{"compound": "a-In–Ga–Zn–O with cation ratio In:Ga:Zn = 3:1:2", "system": "In atom (bonded to 5 O at 2.06 to 2.22 Å), defect-free, quenched sample 6", "method": "r2SCAN", "remark": "such values missed their lab check, which had only other elements; a learned potential made the glass", "quadrupole coupling C_Q of ¹¹⁵In [MHz]": -115, "field-gradient asymmetry η": 0.64}
{"compound": "amorphous In-Ga-Zn oxide (In:Ga:Zn = 3:1:1)", "system": "In atom (bonded to 5 O; to 6 O without the defect; 2.64 Å from the defect) at an O vacancy (charge +2; the missing O was bonded to 3 In; nearest metals In at 2.6 Å, In at 2.6 Å, In at 2.7 Å, In at 3.1 Å and In at 3.5 Å)", "method": "LAK on r2SCAN geometries", "remark": "such values missed their lab check, which had only other elements; a learned potential made the glass", "quadrupole coupling C_Q of ¹¹⁵In [MHz]": -236}
{"compound": "a-In–Ga–Zn–O with cation ratio In:Ga:Zn = 4:1:1", "system": "In atom (bonded to 5 O; to 6 O without the defect; 2.61 Å from the defect) at interstitial H (charge +1; as a hydroxyl; nearest metals Zn at 2.3 Å, In at 2.6 Å, Ga at 2.7 Å, In at 2.7 Å and In at 2.9 Å)", "method": "LAK on r2SCAN geometries", "remark": "such values missed their lab check, which had only other elements; a learned potential made the glass; includes a lasting rearrangement of the glass", "quadrupole coupling C_Q of ¹¹⁵In [MHz]": 197}
{"compound": "a-In–Ga–Zn–O with cation ratio In:Ga:Zn = 2:1:1", "system": "In atom (bonded to 5 O; 3.10 Å from the defect) at an O vacancy holding two H (charge 0; as two H on metals; the missing O was bonded to 3 In and 1 Zn; nearest metals In at 2.0 Å, In at 2.2 Å, In at 2.3 Å, Zn at 3.1 Å and Ga at 3.6 Å)", "method": "LAK on r2SCAN geometries", "remark": "such values missed their lab check, which had only other elements; a learned potential made the glass; the sign means little, as η is near 1", "quadrupole coupling C_Q of ¹¹⁵In [MHz]": -165}
{"compound": "a-In–Ga–Zn–O with cation ratio In:Ga:Zn = 5:1:3", "system": "In atom (bonded to 5 O and 1 H; to 6 O without the defect; 2.24 Å from the defect) at an O vacancy holding two H (charge +2; as one H on metal and a hydroxyl; the missing O was bonded to 3 In and 1 Ga; nearest metals Ga at 1.8 Å, In at 2.3 Å, In at 2.3 Å, In at 2.3 Å and In at 3.5 Å)", "method": "LAK on r2SCAN geometries", "remark": "such values missed their lab check, which had only other elements; a learned potential made the glass; the sign means little, as η is near 1", "quadrupole coupling C_Q of ¹¹⁵In [MHz]": -211}
{"compound": "amorphous In-Ga oxide (In:Ga = 1:1)", "system": "In atom (bonded to 5 O at 2.04 to 2.16 Å) (the higher in coupling of 2 such), defect-free, quenched sample 4", "method": "LAK on r2SCAN geometries", "remark": "such values missed their lab check, which had only other elements; a learned potential made the glass", "quadrupole coupling C_Q of ¹¹⁵In [MHz]": 178}
{"compound": "InGaZnO₄ (amorphous, quench rate = 270 K/ps)", "system": "In atom (bonded to 5 O; to 6 O without the defect; 2.41 Å from the defect) at an O vacancy holding one H (charge +1; as H on metal; the missing O was bonded to 1 In and 3 Zn; nearest metals Zn at 1.9 Å, Zn at 1.9 Å, Zn at 2.3 Å, In at 2.4 Å and Ga at 3.6 Å)", "method": "HSE06 on r2SCAN geometries", "remark": "such values missed their lab check, which had only other elements; a learned potential made the glass", "quadrupole coupling C_Q of ¹¹⁵In [MHz]": 310}
{"compound": "amorphous In-Ga mixed oxide with a molar In-to-Ga ratio of 2:1", "system": "In atom (bonded to 6 O; 2.57 Å from the defect) at interstitial H (charge -1; as a hydroxyl; nearest metals Ga at 2.4 Å, In at 2.6 Å, In at 2.6 Å, Ga at 2.8 Å and In at 2.9 Å)", "method": "HSE06 on r2SCAN geometries", "remark": "such values missed their lab check, which had only other elements; a learned potential made the glass; metals trap two of the electrons, and in HSE06 such forms are almost never as stable as charge +1", "quadrupole coupling C_Q of ¹¹⁵In [MHz]": -90}
{"compound": "amorphous In2O3", "system": "In atom (with a share of the trapped electrons; neighbours O at 2.18, 2.19, 2.20 and 2.23 Å; nearest metal In at 2.86 Å; 1.82 Å from the defect) at an O vacancy (charge 0; the missing O was bonded to 3 In; nearest metals In at 1.8 Å, In at 1.8 Å, In at 2.5 Å, In at 3.4 Å and In at 3.7 Å)", "method": "HSE06 on r2SCAN geometries", "remark": "such values missed their lab check, which had only other elements; a learned potential made the glass", "quadrupole coupling C_Q of ¹¹⁵In [MHz]": 148, "field-gradient asymmetry η": 0.77}
{"compound": "a-In–Ga–Zn–O with cation ratio In:Ga:Zn = 1:1:2", "system": "In atom (with a share of the trapped electrons; neighbours O at 2.13, 2.16, 2.22 and 2.28 Å; nearest metal In at 2.94 Å; 2.8 Å from the defect) at interstitial H (charge -1; as a hydroxyl; nearest metals Zn at 2.3 Å, In at 2.5 Å, In at 2.8 Å, Zn at 2.8 Å and Ga at 3.1 Å)", "method": "r2SCAN", "remark": "such values missed their lab check, which had only other elements; a learned potential made the glass; it may ionize in a larger cell; metals trap two of the electrons, and in HSE06 such forms are almost never as stable as charge +1; includes a lasting rearrangement of the glass", "quadrupole coupling C_Q of ¹¹⁵In [MHz]": 161, "field-gradient asymmetry η": 0.13}
{"compound": "a-In–Ga–Zn–O with cation ratio In:Ga:Zn = 2:2:1", "system": "In atom (bonded to 6 O; 3.49 Å from the defect) at interstitial H (charge -1; as H on metal; nearest metals Ga at 1.6 Å, In at 1.9 Å, Ga at 2.7 Å, Zn at 3.1 Å and Ga at 3.2 Å)", "method": "r2SCAN", "remark": "such values missed their lab check, which had only other elements; a learned potential made the glass; usually not the lowest form at this charge", "quadrupole coupling C_Q of ¹¹⁵In [MHz]": -190, "field-gradient asymmetry η": 0.67}
{"compound": "amorphous In-Zn mixed oxide with a molar In-to-Zn ratio of 1:2", "system": "In atom (bonded to 5 O; 3.61 Å from the defect) at an O vacancy holding two H (charge 0; as two H on metals; the missing O was bonded to 2 In and 2 Zn; nearest metals Zn at 1.9 Å, In at 2.1 Å, In at 2.2 Å, Zn at 3.0 Å and Zn at 3.3 Å)", "method": "LAK on r2SCAN geometries", "remark": "such values missed their lab check, which had only other elements; a learned potential made the glass; the sign means little, as η is near 1", "quadrupole coupling C_Q of ¹¹⁵In [MHz]": -129}
{"compound": "a-In–Ga–Zn–O with cation ratio In:Ga:Zn = 1:3:2", "system": "In atom (bonded to 5 O; 3.46 Å from the defect) at interstitial H (charge -1; as H on metal; nearest metals Zn at 1.6 Å, Ga at 2.2 Å, Zn at 2.7 Å, Ga at 2.9 Å and In at 3.0 Å)", "method": "HSE06 on r2SCAN geometries", "remark": "such values missed their lab check, which had only other elements; a learned potential made the glass; usually not the lowest form at this charge", "quadrupole coupling C_Q of ¹¹⁵In [MHz]": -307}
{"compound": "a-In–Ga–Zn–O with cation ratio In:Ga:Zn = 10:1:1", "system": "In atom (bonded to 5 O and 1 H; to 6 O without the defect; 2.12 Å from the defect) at an O vacancy holding one H (charge +1; as H on metal; the missing O was bonded to 3 In; nearest metals In at 2.1 Å, In at 2.2 Å, In at 2.3 Å, In at 3.5 Å and In at 3.8 Å)", "method": "HSE06 on r2SCAN geometries", "remark": "such values missed their lab check, which had only other elements; a learned potential made the glass", "quadrupole coupling C_Q of ¹¹⁵In [MHz]": -91}
{"compound": "amorphous In-Zn mixed oxide with a molar In-to-Zn ratio of 2:1", "system": "In atom (bonded to 6 O; 3.56 Å from the defect) at an O vacancy (charge 0; the missing O was bonded to 3 In; nearest metals In at 1.6 Å, In at 2.0 Å, In at 2.3 Å, In at 3.6 Å and In at 3.6 Å)", "method": "r2SCAN", "remark": "such values missed their lab check, which had only other elements; a learned potential made the glass; it may ionize in a larger cell", "quadrupole coupling C_Q of ¹¹⁵In [MHz]": -323, "field-gradient asymmetry η": 0.11}
{"compound": "amorphous In-Ga mixed oxide with a molar In-to-Ga ratio of 3:1", "system": "In atom (bonded to 6 O; 2.88 Å from the defect) at an O vacancy holding two H (charge 0; as two H on metals; the missing O was bonded to 2 In and 2 Ga; nearest metals Ga at 2.1 Å, In at 2.1 Å, Ga at 2.2 Å, In at 2.5 Å and Ga at 3.3 Å)", "method": "LAK on r2SCAN geometries", "remark": "such values missed their lab check, which had only other elements; a learned potential made the glass; the sign means little, as η is near 1", "quadrupole coupling C_Q of ¹¹⁵In [MHz]": -151}
{"compound": "amorphous In-Ga-Zn oxide (In:Ga:Zn = 1:2:1)", "system": "In atom (bonded to 5 O and 1 H; to 6 O without the defect; 2.02 Å from the defect) at an O vacancy holding one H (charge +1; as H on metal; the missing O was bonded to 1 In, 2 Ga and 1 Zn; nearest metals Ga at 1.8 Å, In at 2.0 Å, Ga at 2.5 Å, Zn at 2.6 Å and Ga at 3.7 Å)", "method": "r2SCAN", "remark": "such values missed their lab check, which had only other elements; a learned potential made the glass", "quadrupole coupling C_Q of ¹¹⁵In [MHz]": 92, "field-gradient asymmetry η": 0.38}
{"compound": "a-In–Ga–Zn–O with cation ratio In:Ga:Zn = 4:2:3", "system": "In atom (bonded to 5 O; 3.72 Å from the defect) at an O vacancy (charge +2; the missing O was bonded to 1 In, 1 Ga and 2 Zn; nearest metals Zn at 2.3 Å, Zn at 2.3 Å, Ga at 2.9 Å, Ga at 3.2 Å and In at 3.7 Å)", "method": "HSE06 on r2SCAN geometries", "remark": "such values missed their lab check, which had only other elements; a learned potential made the glass; includes a lasting rearrangement of the glass", "quadrupole coupling C_Q of ¹¹⁵In [MHz]": 351}
{"compound": "a-In–Ga–Zn–O with cation ratio In:Ga:Zn = 5:1:6", "system": "In atom (bonded to 4 O; 3.77 Å from the defect) at interstitial H (charge +1; as a hydroxyl; nearest metals In at 2.5 Å, In at 2.7 Å, In at 2.7 Å, Zn at 2.8 Å and Zn at 3.0 Å)", "method": "r2SCAN", "remark": "such values missed their lab check, which had only other elements; a learned potential made the glass", "quadrupole coupling C_Q of ¹¹⁵In [MHz]": 307, "field-gradient asymmetry η": 0.77}
{"compound": "amorphous In-Zn mixed oxide with a molar In-to-Zn ratio of 1:1", "system": "In atom (bonded to 5 O at 2.08 to 2.21 Å), defect-free, quenched sample 1", "method": "r2SCAN", "remark": "such values missed their lab check, which had only other elements; a learned potential made the glass", "quadrupole coupling C_Q of ¹¹⁵In [MHz]": 341, "field-gradient asymmetry η": 0.27}
{"compound": "amorphous In-Ga-Zn oxide (In:Ga:Zn = 2:1:2)", "system": "In atom (bonded to 5 O at 2.09 to 2.16 Å), defect-free, quenched sample 1", "method": "HSE06 on r2SCAN geometries", "remark": "such values missed their lab check, which had only other elements; a learned potential made the glass; the sign means little, as η is near 1", "quadrupole coupling C_Q of ¹¹⁵In [MHz]": -170}
{"compound": "amorphous In-Zn mixed oxide with a molar In-to-Zn ratio of 5:1", "system": "In atom (with a share of the trapped electrons; neighbours O at 2.09, 2.24, 2.30, 2.35 and 2.61 Å; nearest metal In at 2.83 Å; 2.66 Å from the defect) at interstitial H (charge -1; as a hydroxyl; nearest metals In at 2.4 Å, In at 2.7 Å, In at 2.7 Å, In at 2.7 Å and In at 2.8 Å)", "method": "LAK on r2SCAN geometries", "remark": "such values missed their lab check, which had only other elements; a learned potential made the glass; it may ionize in a larger cell; metals trap two of the electrons, and in HSE06 such forms are almost never as stable as charge +1", "quadrupole coupling C_Q of ¹¹⁵In [MHz]": -326, "field-gradient asymmetry η": 0.60}
{"compound": "amorphous In-Zn mixed oxide with a molar In-to-Zn ratio of 1:3", "system": "In atom (bonded to 5 O; 2.89 Å from the defect) at interstitial H (charge -1; as a hydroxyl; nearest metals Zn at 2.4 Å, Zn at 2.5 Å, Zn at 2.6 Å, Zn at 2.6 Å and Zn at 2.7 Å)", "method": "HSE06 on r2SCAN geometries", "remark": "such values missed their lab check, which had only other elements; a learned potential made the glass; it may ionize in a larger cell; metals trap two of the electrons, and in HSE06 such forms are almost never as stable as charge +1; the sign means little, as η is near 1", "quadrupole coupling C_Q of ¹¹⁵In [MHz]": 93}
{"compound": "a-In–Ga–Zn–O with cation ratio In:Ga:Zn = 1:1:4", "system": "In atom (bonded to 5 O; 2.52 Å from the defect) at interstitial H (charge -1; as a hydroxyl; nearest metals Zn at 2.5 Å, In at 2.5 Å, Zn at 2.6 Å, Zn at 2.6 Å and In at 2.7 Å)", "method": "r2SCAN", "remark": "such values missed their lab check, which had only other elements; a learned potential made the glass; it may ionize in a larger cell; metals trap two of the electrons, and in HSE06 such forms are almost never as stable as charge +1; includes a lasting rearrangement of the glass", "quadrupole coupling C_Q of ¹¹⁵In [MHz]": -88, "field-gradient asymmetry η": 0.16}
{"compound": "amorphous In-Ga mixed oxide with a molar In-to-Ga ratio of 1:2", "system": "In atom (neighbours O at 2.12, 2.15, 2.16 and 2.26 Å; H at 1.77 Å; nearest metal Ga at 2.99 Å; 1.77 Å from the defect) at interstitial H (charge -1; as H on metal; nearest metals In at 1.8 Å, Ga at 1.9 Å, Ga at 3.2 Å, In at 3.3 Å and Ga at 3.7 Å)", "method": "HSE06 on r2SCAN geometries", "remark": "such values missed their lab check, which had only other elements; a learned potential made the glass; usually not the lowest form at this charge", "quadrupole coupling C_Q of ¹¹⁵In [MHz]": -220, "field-gradient asymmetry η": 0.54}
{"compound": "a-In–Ga–Zn–O with cation ratio In:Ga:Zn = 1:3:6", "system": "In atom (bonded to 5 O; 3.92 Å from the defect) at an O vacancy (charge +2; the missing O was bonded to 1 In and 2 Zn; nearest metals In at 2.3 Å, Zn at 2.6 Å, Zn at 2.9 Å, Zn at 2.9 Å and Zn at 3.1 Å)", "method": "HSE06 on r2SCAN geometries", "remark": "such values missed their lab check, which had only other elements; a learned potential made the glass", "quadrupole coupling C_Q of ¹¹⁵In [MHz]": 250}